At the r²SCAN+rVV10 level, B2OS2 (R3m) (temperature: 300) shows an average lattice thermal conductivity κ_L at 300 K without isotope scattering (Boltzmann transport equation, r2SCAN) of 47.63 W/mK, a 4-phonon to total scattering rate ratio for heat-carrying modes (phonon BTE, r2SCAN, 300 K) of 11.0 % and a mean free path above which phonons carry half of the heat at 300 K (Boltzmann transport, r²SCAN) of 113.7 nm. According to strained cells' stresses (r²SCAN), AgCu2Sc3Se6 (C2/m) has a longitudinal elastic constant c_l (input to AMSET) of 100 GPa. According to r2SCAN meta-GGA, Sr2Ge (Fm-3m) has a computed band gap of 0.56 eV. At the r²SCAN+rVV10 level, Mn2TeS (Pmn21) shows a shear modulus μ of 13 GPa and a Young's modulus (Y) of 36 GPa. According to Slack's formula on r²SCAN+rVV10's elastic constants, monoclinic CsS6Sn4Tl3 (P21, #4) has a κ_lat at 300 K from Slack's equation of 0.1 W/mK. At the DFT (PBEsol) level, hexagonal BSc2Se (P63/mmc, #194) shows a shear modulus μ of 57 GPa and a Young's modulus (Y) of 144 GPa. At the r²SCAN+D4 level, Bi4As4O11S (Pc) shows a volume per atom of 16.0 Å³ per atom. According to r2SCAN meta-GGA, cubic NbO7V2(100) (Pa-3, #205) has a work function of 5.75 eV. At the r2SCAN meta-GGA level, Cs6Rb2HfSnO8 (Pc) shows a formation enthalpy of -1.93 eV/atom. According to r2SCAN meta-GGA, LuBeScHfO6 (P21) has a compression modulus of 118 GPa. Experiment gives Ge2Mn2Th (phase not stated) an ordered moment of 1.8 μB (for Mn, 80 K, approximate, common to the compound series, neutron diffraction). According to r2SCAN meta-GGA, tetragonal Ge2Mn2Th (I4/mmm, #139) has a maximum local moment m_max of 3.61 μB, a saturation magnetic polarisation J_s of 0.00 T, a magnitude of the spin polarization at the Fermi level of 0.00 % and a magnetic energy difference ΔE = E_other − E_FM (lowest-energy other order) of -134 meV per magnetic atom. At the r2SCAN meta-GGA level, the (021) surface of W2IrB6 (Cmcm) shows a work function of 5.28 eV. According to r2SCAN meta-GGA, orthorhombic ordered Sn0.25Ge0.75O2 (Immm, #71) has a maximum directional lattice thermal conductivity at 300 K from the Boltzmann transport equation with r2SCAN of 29.41 W/mK and an increase in κ_L from natural abundance to isotopically pure at 300 K in r2SCAN of 3.7 %. According to HSE06 hybrid DFT, RbTlZnSiTe4 (C2/c) has a computed band gap of 1.72 eV. According to Boltzmann equation in PET-MAD, on a structure that the potential relaxed and DFT didn't, ZnGa4ON4 (I-4) (temperature: 300) has an off-diagonal share of the lattice thermal conductivity at 300 K in an MLIP-based BTE calculation of 0.44 %, a 4-phonon scattering normalised by total scattering for heat-transporting modes at 300 K (phonon Boltzmann equation, MLFF) of 4.6 %, a phonon mean free path at which the normalized cumulative κ_L reaches 0.5 (BTE with an MLFF, T = 300 K) of 259.2 nm, a 300 K lattice thermal conductivity (LTC) along a from the Peierls–Boltzmann equation using a machine-learned potential of 49.51 W/mK, a b-axis lattice thermal conductivity at 300 K (machine-learned interatomic potential, phonon BTE) of 49.51 W/mK and a c-axis lattice thermal conductivity at 300 K from the Boltzmann transport equation with a machine-learned potential of 46.09 W/mK. At the HSEsol level, orthorhombic CdO4Sc2 (Pnma, #62) shows a computed min. direct gap of 4.41 eV, a ρ_calc of 5.57 g/cm³ and a signed distance to the hull of all other phases (positive above) of 70 meV/atom.